When the Ca_{Hf}–Vac_{O} pair in monoclinic hafnium oxide (charge -1, spin 1/2, on the O site with 3 Hf at a mean 2.08 Å, about C1 symmetry, nucleus: Hf with 7 O at 2.04 to 2.25 Å, 3.38 Å from the atom with the most spin) is calculated with DD-PBE0 on HSE06 geometries, the net spin on the atom (in its Voronoi cell) is 0.006 electrons.